Q: What does GGA-PBEsol give for InAlP2 in P-4m2?
A: The cell parameter a is 4.008 Å, the c-axis lattice parameter is 5.665 Å, the theoretical density is 3.718 g/cm3, the average nearest-neighbor distance is 2.420 Å, the min. P–1NN distance is 2.385 Å and the distance from P to its farthest first-shell neighbor is 2.527 Å.

Task: estimate the GGA-PBE result for TbMoFe11 in Imm2.
Answer: cell parameter a 4.694 Å, lattice parameter b 8.432 Å and c-axis lattice parameter 8.519 Å

Task: estimate the GGA-PBE result for ordered Si₀.₅Ge₀.₅ in No. 44.
Answer: cell parameter a 3.966 Å, lattice parameter b 6.861 Å, c-axis lattice parameter 6.870 Å, theoretical density 3.578 g/cm3 and average nearest-neighbor distance 2.403 Å

Q: What does r²SCAN give for Pb₃SSe₂ in No. 12?
A: The cell parameter a is 7.484 Å, the lattice parameter b is 12.96 Å, the c-axis lattice parameter is 4.318 Å, the theoretical density is 7.876 g/cm3, the average nearest-neighbor distance is 3.028 Å and the cell angle beta (conventional cell) is 125.2 °.

Task: estimate the GGA-PBE result for ZrHfSi₂O₈ in No. 21 (-0.5% uniaxial deformation along [100]).
Answer: cell parameter a 5.280 Å, lattice parameter b 9.918 Å, c-axis lattice parameter 5.317 Å, theoretical density 5.414 g/cm3, average nearest-neighbor distance 1.844 Å and min. Zr–1NN distance 2.013 Å

Q: What does PBE+D3(BJ) give for ScB₅N₆ in No. 155?
A: The cell parameter a is 4.624 Å, the c-axis lattice parameter is 18.47 Å, the theoretical density is 2.667 g/cm3, the average nearest-neighbor distance is 1.508 Å, the min. N–1NN distance is 1.383 Å and the distance from N to its farthest first-shell neighbor is 1.543 Å.

Task: estimate the rev-vdW-DF2 result for MnBr₂ in No. 12 (under 1 GPa).
Answer: cell parameter a 6.565 Å, lattice parameter b 3.790 Å, c-axis lattice parameter 6.058 Å, theoretical density 4.731 g/cm3, average nearest-neighbor distance 2.659 Å and min. Br–1NN distance 2.659 Å
In experiments on MnBr2 (CdI2 type, P-3m1) at ambient pressure, the density is 4.385 g/cm³ (298 K, pycnometry in toluene).

Q: What does GGA-PBE give for Ge3Si3N8 in Imm2 (-4.5% uniaxial strain along [100])?
A: The cell parameter a is 5.428 Å, the lattice parameter b is 5.693 Å, the c-axis lattice parameter is 8.201 Å, the theoretical density is 5.428 g/cm3, the average nearest-neighbor distance is 1.847 Å and the min. Ge–1NN distance is 1.840 Å.

Task: estimate the r²SCAN result for rutile TaO₂ (-0.5% equibiaxial strain in (001)).
Answer: cell parameter a 4.949 Å, c-axis lattice parameter 2.865 Å, theoretical density 10.08 g/cm3, average nearest-neighbor distance 1.995 Å, min. O–1NN distance 1.995 Å and distance from O to its farthest first-shell neighbor 2.078 Å
In the lab, unstrained TaO2 (tetragonal, P42/mnm) shows a density of 10 g/cm³ (298 K). In the lab, unstrained TaO2 (δ, tP6, P42/mnm) shows a = 4.71 Å.

Q: What does GGA-PBEsol give for Ag2CuSn in P21/m?
A: The cell parameter a is 4.879 Å, the lattice parameter b is 4.569 Å, the c-axis lattice parameter is 6.022 Å, the theoretical density is 9.846 g/cm3, the average nearest-neighbor distance is 2.740 Å and the cell angle beta (conventional cell) is 90.15 °.

Q: What does GGA-PBE give for TiZrBa₂O₆ in No. 123 (-3% equibiaxial strain in (001))?
A: The cell parameter a is 4.028 Å, the c-axis lattice parameter is 8.403 Å, the theoretical density is 6.208 g/cm3, the average nearest-neighbor distance is 2.178 Å, the min. O–1NN distance is 2.003 Å and the distance from O to its farthest first-shell neighbor is 2.199 Å.

Task: estimate the GGA-PBEsol result for Al₈Cu₄Y in No. 139.
Answer: cell parameter a 8.731 Å, c-axis lattice parameter 5.090 Å, theoretical density 4.784 g/cm3, average nearest-neighbor distance 2.617 Å, min. Y–1NN distance 3.033 Å and distance from Y to its farthest first-shell neighbor 3.339 Å
Experimentally, it has a = 8.748, c = 5.146 Å (Mn12Th type).

Q: What does GGA-PBE give for La2Y3LuO9 in Cm (-3% biaxial strain in the (100) plane)?
A: The cell parameter a is 14.78 Å, the lattice parameter b is 3.476 Å, the c-axis lattice parameter is 8.538 Å, the theoretical density is 6.633 g/cm3, the average nearest-neighbor distance is 2.262 Å and the min. La–1NN distance is 2.287 Å.

Task: estimate the GGA-PBE result for NiMgO₂ in No. 12 (-0.75% equibiaxial strain in (001)) (remark: doubtful).
Answer: cell parameter a 15.38 Å, lattice parameter b 2.971 Å, c-axis lattice parameter 5.165 Å, theoretical density 5.134 g/cm3, average nearest-neighbor distance 2.092 Å and min. Mg–1NN distance 2.090 Å

Task: estimate the r²SCAN result for Nb₂Ti₃N₅ in No. 71 (+1% equibiaxial strain in (001)).
Answer: cell parameter a 3.052 Å, lattice parameter b 4.357 Å, c-axis lattice parameter 15.25 Å, theoretical density 6.540 g/cm3, average nearest-neighbor distance 2.133 Å and min. N–1NN distance 2.116 Å

Task: estimate the r²SCAN result for Na3InF6 in Fm-3m.
Answer: cell parameter a 8.403 Å, theoretical density 3.333 g/cm3 and average nearest-neighbor distance 2.249 Å